DFT results

We ran r2SCAN on K2PdAs2 [No. 63] and found that its calculated density is 3.94 g/cm³, its decomposition energy (negative if stable) is -75 meV per atom and its cohesion energy is 2.94 eV per atom.
We ran r2SCAN+U on Rb2YTiCl6 [No. 164] and found that its formation enthalpy is -2.17 eV per atom.
We ran HSE06 on K2HfF6 [No. 63] and found that its calculated energy gap is 9.15 eV.
When Rb2MgSnO4 [No. 58] is calculated with r2SCAN+rVV10, the B0 is 102 GPa.
We ran r2SCAN on MgTi2O4 [No. 160] and found that its formation enthalpy is -3.10 eV per atom.
We ran a learned potential, on a structure that the potential relaxed and DFT didn't on Na2ZnCo2O5 [C2/m] and found that its volume of the MLFF-optimized structure without DFT optimization is 9.32 A^3/atom, its MLIP formation energy (MLIP-relaxed structure, no DFT relaxation) is -1.612 eV per atom and its machine-learned force field energy above the hull of competing phases (MLFF-optimised geometry, not optimised by DFT) is 36 meV per atom.
When Mn2Si2P [P-4c2] is calculated with PBE, the largest atomic magnetic moment is 0.81 μB, the net magnetization is 0.19 T, the Fermi-level spin polarization magnitude is 99 % and the energetic preference for ferromagnetism over the lowest-lying alternative ordering is 23 meV per magnetic atom.
When LiMgPdSb [No. 216] is calculated with PBE, the calculated density is 6.10 g/cm³, the decomposition energy (negative if stable) is 68 meV per atom, the cohesion energy is 2.95 eV per atom and the electronic DOS g(EF) is 0.14 per eV per atom.